Computed values

| formula | space group | case | theory | remark | result |
|---|---|---|---|---|---|
| La₃GaOS₅ | Pnma, orthorhombic | - | r²SCAN | - | highest polar longitudinal frequency 448 cm-1 |
| Ba₂Sc₂O₅ | Ima2, orthorhombic | 600 K | r²SCAN | - | median free path (heat carriers) 19 nm; median speed (heat carriers) 2.9 km/s; median lifetime (heat carriers) 6.0 ps |
| Rb₂Cu₂TiS₄ | P4₂/mcm, tetragonal | - | r²SCAN | - | mean on site force constant (Rb) 29 N/m; mean on site force constant (Cu) 66 N/m; mean on site force constant (Ti) 319 N/m; mean on site force constant (S) 130 N/m |
| Al₂Te₅ | I4/m, tetragonal | - | r2SCAN+SOC | The undoped crystal's own electrons and holes change the coefficient by 10 μV/K or more up to 10¹⁸ per cm³ at 900 K, and the second set's often at heavier doping and lower temperature too. Those values hang on the gap, and on giving electrons and holes the same relaxation time. r2SCAN usually makes a gap too narrow. HSE06 gives these bands a gap of 1.58 eV | undoped Seebeck coefficient with scattering by density of states (900 K) -549 μV/K |
| LaY₂N₃ | C2/m, monoclinic | - | HSE06+SOC | - | undoped Seebeck coefficient (600 K) -369 μV/K; undoped Seebeck coefficient (900 K) -263 μV/K |
| Pt₂Sn₃ | P6₃/mmc, hexagonal | - | r²SCAN | - | electron phonon coupling lambda 0.42; three lowest branches share of lambda 34 %; superconducting temperature 0.21 K; superconducting temperature anisotropic 0.23 K; superconducting temperature by McMillan's formula 0.25 K; superconducting temperature by Allen and Dynes formula 0.25 K |
| Ca₂Al₂O₅ | Fmmm, orthorhombic | free holes | r2SCAN+SOC | - | highest power factor over relaxation time (300 K) 8.0 ×10¹⁰ W/(m K² s); highest power factor over relaxation time (600 K) 15 ×10¹⁰ W/(m K² s); highest power factor over relaxation time (900 K) 22 ×10¹⁰ W/(m K² s) |
| Ba3Te2O9 | P63/mmc | electrons | r2SCAN+SOC | - | Seebeck coefficient at 900 K (doping 1e+18 per cm³) -548 μV/K; Seebeck coefficient at 900 K (doping 1e+19 per cm³) -350 μV/K; Seebeck coefficient at 900 K (doping 1e+20 per cm³) -164 μV/K |